Calculated properties

At the PBE0-D3(BJ) level, gaseous TaF3 shows a molecular dipole moment of 0.00 D, an E(HOMO) of -5.94 eV, a computed HOMO/LUMO gap, ΔE_H-L of 3.76 eV, an E_ZPVE of 16.0 kJ mol⁻¹, an absolute entropy at 298 K (standard state) of 306 J/(mol K) and a harmonic vibrational frequency of the most intense IR band of 729 cm⁻¹. According to ωB97M-V without VV10//ωB97X-D3(BJ), gaseous ZrF4(PMe3) (name: tetrafluoro(trimethylphosphine)zirconium) has an electric dipole moment of 6.19 D. According to PBE0-D3(BJ), gaseous NbCl4(SH) has a molecular dipole moment of 0.64 D, an E(HOMO) of -8.36 eV, a computed HOMO/LUMO gap, ΔE_H-L of 4.19 eV, an E_ZPVE of 40.5 kJ mol⁻¹, an absolute entropy at 298 K (standard state) of 414 J/(mol K) and a harmonic vibrational frequency of the most intense IR band of 402 cm⁻¹. At the ωB97M-V without VV10//ωB97X-D3(BJ) level, gaseous Si(NHSiMe3) (name: (trimethylsilylamido)silicon) shows an electric dipole moment of 2.02 D. At the ωB97M-V without VV10//ωB97X-D3(BJ) level, gaseous YH(OEt)2 (name: diethoxohydridoyttrium) shows an electric dipole moment of 2.86 D. At the ωB97M-V without VV10//ωB97X-D3(BJ) level, gaseous GaMe2(CF3) (name: dimethyl(trifluoromethyl)gallium) shows an electric dipole moment of 3.36 D. According to ωB97M-V without VV10//ωB97X-D3(BJ), gaseous SnF2Br (name: bromodifluorotin) has an electric dipole moment of 2.84 D. At the scalar-relativistic r2SCAN level, a pair of neutral Co and W atoms in vacuum (lowest electronic state found, positive if the W end is positive) shows a dipole moment at R = 1.3 Å of 0.68 D, a dipole moment at R = 1.4 Å of 0.83 D, a dipole moment at R = 1.5 Å of 0.99 D, a dipole moment at R = 1.6 Å of 1.11 D, a dipole moment at R = 1.8 Å of 1.07 D and a dipole moment at R = 2 Å of 0.77 D. At the scalar-relativistic r2SCAN level, an isolated pair of neutral C and Kr atoms (lowest electronic state found, positive if the Kr end is positive) shows a dipole moment at R = 0.125 Å of 0.36 D, a dipole moment at R = 0.15 Å of 0.16 D, a dipole moment at R = 0.2 Å of -3.92 D, a dipole moment at R = 0.25 Å of -3.21 D, a dipole moment at R = 0.3 Å of -0.95 D and a dipole moment at R = 0.35 Å of -0.40 D. At the ωB97M-V without VV10//ωB97X-D3(BJ) level, gaseous SBr (name: sulfur monobromide) shows an electric dipole moment of 0.36 D. According to PBE0-D3(BJ), gaseous B(NEtMe)3 has a molecular dipole moment of 0.03 D, an E(HOMO) of -5.83 eV, a computed HOMO/LUMO gap, ΔE_H-L of 5.58 eV, an E_ZPVE of 891.3 kJ mol⁻¹, an absolute entropy at 298 K (standard state) of 534 J/(mol K) and a harmonic vibrational frequency of the most intense IR band of 1467 cm⁻¹. According to scalar-relativistic r2SCAN, a pair of neutral Cl and Te atoms in vacuum (lowest electronic state found, positive if the Te end is positive) has a dipole moment at R = 1.2 Å of -2.48 D, a dipole moment at R = 1.3 Å of -2.50 D, a dipole moment at R = 1.4 Å of -2.34 D, a dipole moment at R = 1.5 Å of -2.05 D, a dipole moment at R = 1.6 Å of -1.71 D and a dipole moment at R = 1.8 Å of -0.91 D. According to scalar-relativistic r2SCAN, a pair of neutral Sr and Ta atoms in vacuum (lowest electronic state found, positive if the Ta end is positive) has a dipole moment at R = 1.4 Å of -0.72 D, a dipole moment at R = 1.5 Å of -1.02 D, a dipole moment at R = 1.6 Å of -1.50 D, a dipole moment at R = 1.8 Å of -5.20 D, a dipole moment at R = 2 Å of -4.98 D and a dipole moment at R = 2.2 Å of -4.46 D. At the scalar-relativistic r2SCAN level, a pair of neutral Ge and Ba atoms in vacuum (lowest electronic state found, positive if the Ba end is positive) shows a dipole moment at R = 0.3 Å of 1.79 D, a dipole moment at R = 0.35 Å of 1.29 D, a dipole moment at R = 0.4 Å of 0.17 D, a dipole moment at R = 0.45 Å of -1.30 D, a dipole moment at R = 0.5 Å of -2.17 D and a dipole moment at R = 0.6 Å of 2.27 D. At the scalar-relativistic r2SCAN level, a pair of neutral Si and Tc atoms in vacuum (lowest electronic state found, positive if the Tc end is positive) shows a dipole moment at R = 0.2 Å of 0.81 D, a dipole moment at R = 0.25 Å of -0.11 D, a dipole moment at R = 0.3 Å of -0.89 D, a dipole moment at R = 0.35 Å of -1.56 D, a dipole moment at R = 0.4 Å of -1.22 D and a dipole moment at R = 0.45 Å of 0.64 D. According to scalar-relativistic r2SCAN, a pair of neutral S and Pb atoms in vacuum (lowest electronic state found, positive if the Pb end is positive) has a dipole moment at R = 0.7 Å of 1.31 D, a dipole moment at R = 0.8 Å of 2.78 D, a dipole moment at R = 0.9 Å of 2.28 D, a dipole moment at R = 1 Å of 1.43 D, a dipole moment at R = 1.1 Å of 0.70 D and a dipole moment at R = 1.2 Å of 0.16 D.